At the DFT (PBEsol) level, calcite-type GaBO3 (space group R-3c) (+2% biaxial strain in the (0001) plane) shows an energy relative to the unstrained cell of 10.01 meV/atom and a mean in-plane stress, positive in tension of 9.436 GPa.

According to r2SCAN meta-GGA, SiSn (space group C2/c) (+0.5% biaxial strain in the (001) plane) has an energy relative to the unstrained cell of 0.469 meV/atom and a mean in-plane stress, positive in tension of 0.560 GPa.

At the DFT (PBEsol) level, O6Sr2TiZr (space group I4/m, no. 87) (-2.25% axial strain in the [110] direction) shows an energy relative to the unstrained cell of 5.770 meV/atom and a uniaxial stress, positive in tension of -6.292 GPa.

At the CHGNet 0.3.0 (machine-learned potential) level, a sheet of In6SSe5 (+2% uniaxial strain along the shortest lattice vector, other dimensions fixed) shows an energy relative to the unstrained cell of 0.329 meV/atom and a uniaxial stress, positive in tension of 0.320 N/m.

According to vdW-DF-C09, wurtzite gallium antimonide (+1% equibiaxial strain in (0001)) has an energy relative to the unstrained cell of 2.130 meV/atom and a mean in-plane stress, positive in tension of 1.130 GPa.

At the DFT-LDA level, Al4P3As (space group Amm2) (-1.2% biaxial strain in the (001) plane) shows an energy relative to the unstrained cell of 2.450 meV/atom and a mean in-plane stress, positive in tension of -1.551 GPa.

According to PET-MAD-S 1.6 (machine-learned potential), CNNbTa (space group Cm, no. 8) (+2.4% axial strain in the [100] direction) has an energy relative to the unstrained cell of 7.208 meV/atom and a uniaxial stress, positive in tension of 8.717 GPa.

At the r2SCAN meta-GGA level, SrTiO3 (STO) (space group Amm2, no. 38) (under biaxial strain of +2% in the (010) plane, other dimensions fixed) shows an energy relative to the unstrained cell of 11.11 meV/atom and a mean in-plane stress, positive in tension of 7.337 GPa.

At the rigid-ion Morse (force field) level, MgO5Zn4 (space group Imm2, no. 44) (+2.4% axial strain in the [010] direction) shows an energy relative to the unstrained cell of 1.829 meV/atom and a uniaxial stress, positive in tension of 1.998 GPa.

At the DFT (PBE) level, SSeTi2 (space group Pmm2, no. 25) (+2.4% equibiaxial strain in (010)) shows an energy relative to the unstrained cell of 15.02 meV/atom and a mean in-plane stress, positive in tension of 6.080 GPa.

According to DFT (PBE), CaO3Sr2 (space group P-3m1, no. 164) (under biaxial strain of +2.4% in the (0001) plane, other dimensions fixed) has an energy relative to the unstrained cell of 11.77 meV/atom and a mean in-plane stress, positive in tension of 4.744 GPa.

According to PET-OMat-S (machine-learned potential), calcite-type scandium borate (space group R-3c, no. 167) (+2.4% [0001]/[1-100] shear strain) has an energy relative to the unstrained cell of 1.215 meV/atom and a shear stress of 1.608 GPa.

According to DFT-LDA, F2K4Se2Sr (space group P4/mmm, no. 123) (uniaxially strained by +2.4% along [001], zero transverse strain) has an energy relative to the unstrained cell of 0.322 meV/atom and a uniaxial stress, positive in tension of 0.115 GPa.

At the MACE-MPA-0 (machine-learned potential) level, Ge4Si2Ti2W (space group C2, no. 5) (uniaxially strained by +2.4% along [010], zero transverse strain) shows an energy relative to the unstrained cell of 6.511 meV/atom and a uniaxial stress, positive in tension of 5.468 GPa.

According to GFN1-xTB (tight binding), AlGa3P4 (space group R3m, no. 160) (+2.25% [1-100]/[11-20] shear strain) has an energy relative to the unstrained cell of 1.482 meV/atom and a shear stress of 0.951 GPa.

At the DFT (PBEsol) level, Cd4SSeTe2 (space group Pm, no. 6) (-1.2% equibiaxial strain in (001)) shows an energy relative to the unstrained cell of 2.044 meV/atom and a mean in-plane stress, positive in tension of -0.791 GPa.

According to DFT (PBEsol), SrMg2Bi2 (space group P-3m1) (+2.4% uniaxial strain along [11-20]) has an energy relative to the unstrained cell of 2.973 meV/atom and a uniaxial stress, positive in tension of 1.324 GPa.

At the PBE+D3(BJ) level, Hf4Se7Te (space group Pm, no. 6) (+1% equibiaxial strain in (001)) shows an energy relative to the unstrained cell of 1.870 meV/atom and a mean in-plane stress, positive in tension of 1.206 GPa.

At the RPBE level, In2Ga2SeTe3 (space group Fmm2) (-3% biaxial strain in the (100) plane) shows an energy relative to the unstrained cell of 7.307 meV/atom and a mean in-plane stress, positive in tension of -1.290 GPa.

According to EAM (force field), Ni2Pd (space group C2/c, no. 15) (-1.6% equibiaxial strain in (010)) has an energy relative to the unstrained cell of 5.223 meV/atom and a mean in-plane stress, positive in tension of -4.306 GPa.

According to GFN1-xTB (tight binding), willemite-II silicon nitride (+3% axial strain in the [001] direction) has an energy relative to the unstrained cell of 5.739 meV/atom and a uniaxial stress, positive in tension of 6.012 GPa.

According to PET-OMat-S (machine-learned potential), paraelectric LN (+1.5% equibiaxial strain in (0001)) has an energy relative to the unstrained cell of 3.735 meV/atom and a mean in-plane stress, positive in tension of 3.529 GPa.

According to MACE-MPA-0+D3(BJ) (machine-learned potential), MgCu2SnTe4 (space group I-4) (-1.5% uniaxial strain along [001]) has an energy relative to the unstrained cell of 0.434 meV/atom and a uniaxial stress, positive in tension of -0.311 GPa.

At the SevenNet-0 (machine-learned potential) level, a sheet of PtSSe (-0.8% equibiaxial in-plane strain) shows an energy relative to the unstrained cell of 0.703 meV/atom and a mean in-plane stress, positive in tension of -0.359 N/m.